DFT-PBEsol predicts that the (001) surface of InCl (Cmcm) (11.2 Å film) has a surface formation energy of 0.2 J m-2. rev-vdW-DF2 predicts that monoclinic AuTlI4 (P2_1/c, monoclinic) has a volume per atom of 40 Å3/atom.